DFT results

a W3GeSi5(010) slab in Imm2 (14.6 Å thick film) was studied in PBE, where its electronic DOS in a window of about ±0.2 eV centered on the Fermi energy equals 0.453 states/eV per atom. a titanium carbide(10-10) slab in P63/mmc (12.4 Å thick film) was studied in LDA (remark: doubtful: it includes the strain energy of another functional's geometry), where its surface energy σ equals 2.14 J/m². In experiments on TiC (Fm-3m), the mean surface energy is 1.19 J/m² (face). Within PBE, an AlGaCoRu(110) slab in P4mm (6.3 Å thick film) is found to have a mean NN distance of 2.493 Å, a height difference between the highest and lowest nuclei in the film of 4.470 Å and a minimum atomic pair distance r_min of 2.409 Å. The (110) surface of rock-salt BaO in Fm-3m (7.9 Å film) was studied in PBEsol (remark: doubtful: it includes the strain energy of another functional's geometry), where its surface energy σ equals 0.67 J/m². Within PBE+D3(BJ), Bi substituting for Se in beta-InSe in P63/mmc (1 in 16) is found to have a substitution energy E_sub of 2.03 eV. A neutral Se-on-S antisite in a sheet of B6C3SeS2 (periodic cell with 36 atoms) was studied in HSE06 (remark: doubtful), where its E_vac − E_CBM equals 3.17 eV. Within PBEsol, IrPtGeSi in Pmc21 is found to have an electronic DOS in a window of about ±0.2 eV centered on the Fermi energy of 0.149 states/eV per atom, an arithmetic mean of the Voigt and Reuss shear moduli of 91.94 GPa and a VRH Young's modulus of 239.5 GPa. Within PET-MAD-S 1.6 (machine-learned potential), an Al6CuRu2(100) slab in C2/m (12.5 Å thick film) is found to have a surface energy σ of 1.57 J/m². Within PBE, Sc3GaO6 in R3 is found to have a volume per atom of 11.5 Å3/atom. ordered Al0.75In0.25Te0.25Se0.375S0.375 in P3m1 was studied in MACE-MPA-0+D3(BJ) (machine-learned potential), where its bulk elastic modulus equals 29 GPa. The neutral Al vacancy in scandium aluminate in R3c (periodic cell with 40 atoms) was studied in PBEsol, where its average outward relaxation of the first-neighbor shell around the defect equals 0.162 Å and its maximum atomic displacement in the host lattice equals 0.285 Å. Within PBE, an ordered AlAs0.5P0.5(11-20) slab in P3m1 (9.8 Å thick film) is found to have an E_vac − E_CBM of 3.99 eV. an ordered Ge0.25Si0.75(001) slab in C2/m (film thickness: 20.0 Å, termination: H) was studied in HSE06@PBE, where its calculated electronic band gap equals 1.39 eV. Within PBE, As substituting for S in a sheet of GaS (under +1.2% of biaxial strain in its plane, 5.56% As) is found to have a vertical distance between the top and bottom atoms of 4.715 Å, a ⟨d⟩ from the doped site to its 3 NNs of 2.423 Å and a per-atom area change ΔA/A0 of 0.000 %. ordered Hf0.25Ti0.75O2 in C222 was studied in PBEsol, where its calculated density equals 5.208 g/cm³, its mean NN distance equals 1.937 Å, its length of lattice vector a equals 5.398 Å, its b-axis length equals 9.841 Å, its c lattice constant equals 5.403 Å and its average nearest-neighbor distance around Ti (CN = 6) equals 1.959 Å. Substitutional C on the N site (site 1 of 5) in ordered Hf0.2Zr0.6Ti0.2N in R3m (dopant: C, 6.67%) was studied in r²SCAN, where its length of lattice vector a equals 3.198 Å, its c lattice constant equals 39.09 Å, its ⟨d⟩ from the doped site to its 6 NNs equals 2.262 Å and its ΔV/V (per-atom volumes) equals 0.538 %. A neutral Zn vacancy (site 3 of 5) in MgZn5O6 in P3m1 (36-atom cell, from the pure elements) was studied in RPBE (remark: doubtful: it includes the strain energy of another functional's geometry), where its defect formation enthalpy ΔHf equals 5.71 eV. Within PBE, a WRhO2S2(010) slab in Cmmm (4.0 Å thick film) is found to have an electron work function of 5.93 eV. Within r²SCAN, an ultrathin sheet of GaCuI4 in C2/m (1-layer) is found to have an electron work function of 5.11 eV. Ag2Na3Cl5 in Immm was studied in r²SCAN, where its formation energy equals -1.51 eV/atom. A (010)-oriented film of ordered Sn0.5Si0.5O2 (~9 Å slab cut parallel to the {100} planes of the tetragonal parent structure) was studied in PBEsol, where its calculated electronic band gap equals 2.00 eV. Within r²SCAN, a neutral Al-on-B antisite in AlBSb2 in R3m (periodic cell with 28 atoms) is found to have an electronic DOS in a window of about ±0.4 eV centered on the Fermi energy of 0.034 states/eV per atom. MoW2Nb2 in I4/mmm was studied in r²SCAN, where its length of lattice vector a equals 3.207 Å and its c lattice constant equals 16.14 Å. An ultrathin sheet of Hf3Se5S in P31m (1-layer) was studied in PBE0@PBE, where its E_vac − E_CBM equals 4.24 eV. Within PET-OMat-S (machine-learned potential), substitutional Ge on the Si site (site 4 of 8) in ordered W0.5Mo0.5Si2 in P2 (substitution level 1/24) is found to have a substitution energy E_sub of 0.77 eV. Within PET-MAD-S 1.6 (machine-learned potential), ordered Sn0.5Ge0.5ScSbS4 in C222 is found to have a highest Gamma-point phonon wavenumber of the calculated cell of 286.6 cm-1. Within LAK, a bismuth antimonide(11-20) slab in R3m (4.4 Å thick film) is found to have an E_vac − E_CBM of 4.24 eV. sudburyite (palladium antimonide) in P63/mmc was studied in revPBE, where its electronic DOS in a window of about ±0.2 eV centered on the Fermi energy equals 0.450 states/eV per atom. A sheet of Sc4SeTe4S was studied in MACE-MPA-0 (machine-learned potential), where its formation energy equals -1.25 eV/atom. Within r²SCAN, a L10 ZnPd(101) slab in P4/mmm (13.3 Å thick film) is found to have an electron work function of 4.65 eV. a Sn2PbSSe2(10-10) slab in P-3m1 (10.9 Å thick film) was studied in HSE06 (remark: doubtful: the step to a band edge, which was taken from another method's bands, may not hold here), where its E_vac − E_CBM equals 4.21 eV. iron(III) tantalate in Cmcm was studied in SCAN (remark: doubtful: it includes the strain energy of another functional's geometry), where its formation energy equals -2.35 eV/atom.